DFT results

DFT (r2SCAN) predicts that Ca2Pd4InSn (P-3m1) has a mean density of states in a window of roughly ±0.2 eV centred on EF of 0.449 states/eV per atom. r2SCAN+SOC predicts that a (1 1 0)-oriented ScHfZn₂ surface (Fm3̄m) (t_film = 4.6 Å) has a mean density of states in a window of roughly ±0.2 eV centred on EF of 1.188 states/eV per atom. r2SCAN+D3(BJ) predicts that AgIn₅ (Cmmm) has a mean density of states in a window of roughly ±0.2 eV centred on EF of 0.391 states/eV per atom. HSE12s+SOC gives a (001)-oriented slab of AuBi (roughly 12 angstroms thick) a mean density of states in a window of roughly ±0.2 eV centred on EF of 0.377 states/eV per atom. DFT (r2SCAN) gives the (11-20) surface of SnSi3CGe3 (R3m) (5.7 Å film) a mean density of states in a window of roughly ±0.2 eV centred on EF of 0.452 states/eV per atom. DFT-PBEsol predicts that a (101̄0)-oriented Zr₃Mn₃Ge₂Si surface (P6̄2m) (t_film = 11.3 Å) has a mean density of states in a window of roughly ±0.2 eV centred on EF of 0.862 states/eV per atom, a DOS spin polarization near EF of -20.05 % and a max. atomic spin moment ms of 2.763 μ_B. DFT (r2SCAN) gives a (1 0 0)-oriented YPd₃Au₄ surface (I4/mmm) (t_film = 6.1 Å) (remark: doubtful) a mean density of states in a window of roughly ±0.2 eV centred on EF of 0.347 states/eV per atom. DFT (r2SCAN) predicts that TaNbNi (Fmmm) has a mean density of states in a window of roughly ±0.2 eV centred on EF of 0.988 states/eV per atom. DFT-PBEsol predicts that ordered CoGa₀.₇₅Al₀.₂₅ (P4/mmm) has a mean density of states in a window of roughly ±0.2 eV centred on EF of 0.655 states/eV per atom, a Voigt–Reuss–Hill shear modulus of 88.48 GPa, a Young's modulus (Voigt–Reuss–Hill average) of 231.3 GPa, an elastic modulus C11 of 263.7 GPa, an elastic modulus C12 of 170.6 GPa and an elastic modulus C13 of 164.7 GPa. r2SCAN+SOC predicts that a (0 0 1)-oriented NbGe surface (P2₁3) (t_film = 7.6 Å) has a mean density of states in a window of roughly ±0.2 eV centred on EF of 0.566 states/eV per atom. DFT (LDA) gives a (1 0 0)-oriented W₃Al₈ surface (C2/m) (t_film = 4.5 Å) a mean density of states in a window of roughly ±0.2 eV centred on EF of 0.597 states/eV per atom. SOGGA predicts that Y2CuAs2 (P63/mmc) (remark: doubtful) has a mean density of states in a window of roughly ±0.2 eV centred on EF of 0.350 states/eV per atom. vdW-DF-C09 predicts that CaCu₂Al (R3̄m) has a mean density of states in a window of roughly ±0.2 eV centred on EF of 0.433 states/eV per atom and a mean Fermi velocity ⟨vF⟩ of 7.463 10⁵ m/s. hybrid DFT (HSE06) gives PtAgCu₂ (P4/mmm) a mean density of states in a window of roughly ±0.2 eV centred on EF of 0.249 states/eV per atom and a mean Fermi velocity ⟨vF⟩ of 11.29 10⁵ m/s. DFT-PBEsol predicts that a (1 0 0)-oriented Ca₃Cu₂Al₇ surface (C2/m) (t_film = 4.5 Å) has a mean density of states in a window of roughly ±0.2 eV centred on EF of 0.640 states/eV per atom. DFT (r2SCAN) predicts that a (1 0 0)-oriented LaCu₂InGe surface (P4/nmm) (t_film = 6.4 Å) has a mean density of states in a window of roughly ±0.2 eV centred on EF of 0.563 states/eV per atom. hybrid DFT (HSE06) gives a (101) film of TaCu5 (about 10 Å thick ({301} on the underlying tetragonal axes), with Pt for the outermost Cu) a mean density of states in a window of roughly ±0.2 eV centred on EF of 0.337 states/eV per atom. DFT (LDA) predicts that a (0 1 0)-oriented VCr₂ surface (Cmcm) (t_film = 18.2 Å) has a mean density of states in a window of roughly ±0.2 eV centred on EF of 0.704 states/eV per atom. DFT (r2SCAN) predicts that the (001) surface of Co2SnGe (P21/c) (8.1 Å film) has a mean density of states in a window of roughly ±0.2 eV centred on EF of 0.975 states/eV per atom. N12 predicts that a (0 0 1)-oriented CeRuSn surface (C2/m) (t_film = 14.4 Å) has a mean density of states in a window of roughly ±0.2 eV centred on EF of 1.679 states/eV per atom. DFT (r2SCAN) predicts that the (11-20) surface of Ti2In (P63/mmc) (7.0 Å film) has a mean density of states in a window of roughly ±0.2 eV centred on EF of 1.495 states/eV per atom. DFT-PBEsol predicts that Mo2As3 (P21/m) has a mean density of states in a window of roughly ±0.2 eV centred on EF of 0.468 states/eV per atom. DFT-PBEsol predicts that a (1 0 0)-oriented UIrSi₃ surface (I4mm) (t_film = 4.1 Å) has a mean density of states in a window of roughly ±0.2 eV centred on EF of 1.468 states/eV per atom, a DOS spin polarization near EF of 71.10 % and a max. atomic spin moment ms of 1.827 μ_B. DFT (r2SCAN) predicts that a (1 0 0)-oriented BaFeRhP₂ surface (I4̄m2) (t_film = 3.8 Å) has a mean density of states in a window of roughly ±0.2 eV centred on EF of 0.595 states/eV per atom and a max. atomic spin moment ms of 2.523 μ_B. DFT-PBEsol gives a (1 1 0)-oriented Au₅Sn₄ surface (I4/m) (t_film = 14.4 Å) a mean density of states in a window of roughly ±0.2 eV centred on EF of 0.418 states/eV per atom. r2SCAN+rVV10 gives the (11-20) surface of Ru2Co (P-6m2) (4.0 Å film) a mean density of states in a window of roughly ±0.2 eV centred on EF of 1.039 states/eV per atom, a DOS spin polarization near EF of -9.61 % and a max. atomic spin moment ms of 2.144 μ_B. vdW-DF gives a (112̄0)-oriented LaAuAs surface (P6₃/mmc) (t_film = 4.4 Å) a mean density of states in a window of roughly ±0.2 eV centred on EF of 0.649 states/eV per atom. DFT (r2SCAN) gives the (100) surface of Ta10W (C2/m) (11.7 Å film) a mean density of states in a window of roughly ±0.2 eV centred on EF of 1.027 states/eV per atom. DFT (LDA) predicts that Hf3S4SeTe (Cm) has a mean density of states in a window of roughly ±0.2 eV centred on EF of 0.095 states/eV per atom. DFT (LDA) gives a (1 1 0)-oriented TaRhCoZn surface (F4̄3m) (t_film = 4.2 Å) a mean density of states in a window of roughly ±0.2 eV centred on EF of 0.557 states/eV per atom and a max. atomic spin moment ms of 0.001 μ_B. rev-vdW-DF2 gives a (112̄0)-oriented slab of Pt₂Ag (≈12-Å-thick layer, film plane {110} in the underlying cubic frame, outermost Ag exchanged for Au) a mean density of states in a window of roughly ±0.2 eV centred on EF of 1.175 states/eV per atom. hybrid DFT (HSE06) predicts that the (010) surface of Au4Cu5Zn (C2/m) (7.7 Å film) has a mean density of states in a window of roughly ±0.2 eV centred on EF of 0.253 states/eV per atom.